crystal; space group; case; theory; remark; total energy with respect to the P2-ordered phase [meV per atom]
triclinic HfGe3O8; P-1, No. 2; P-1 order with 46% unlike pairs; optPBE-vdW; doubtful: it includes the strain energy of another functional's geometry; -0.992